formula & space group & system & functional & surface energy γ [J/m2] \\
\hline
Ti3GeN2(10-11) & P6_3/mmc, #194 & - & r2SCAN & 1.74 \\
MoS3 & P21/m & (102) surface & r2SCAN+rVV10 & 0.25 \\